Computed values

Task: estimate the MACE-MPA-0 (machine-learned potential) result for TiCo (space group P-6m2, #187).
Answer: V/N 13.6 Å³ per atom

Task: estimate the PBEsol result for Ag3Cu3Sn2 (space group Amm2) (+1.6% biaxial strain in the (001) plane).
Answer: V/N 16.4 Å³ per atom

Task: estimate the PBEsol result for Hf₂ZrSiO₈ (space group I-42m, #121).
Answer: V/N 10.5 Å³ per atom

Task: estimate the SevenNet-l3i5 (machine-learned potential) result for ordered Mg₀.₂Zn₀.₈O (space group Cm, #8).
Answer: V/N 12.4 Å³ per atom

Q: What does BLYP give for CdPbS2 (space group P-4m2)?
A: The V/N is 33.2 Å³ per atom.

Q: What does rev-vdW-DF2 give for V2SeTe3 (space group P3m1)?
A: The V/N is 23.9 Å³ per atom.

Q: What does PET-OMat-S (machine-learned potential) give for LiPbTiH₆ (space group P4₂/mmc, #131)?
A: The V/N is 11.6 Å³ per atom.

Q: What does LDA give for ZnHg3Te4 (space group P-43m)?
A: The V/N is 31.8 Å³ per atom.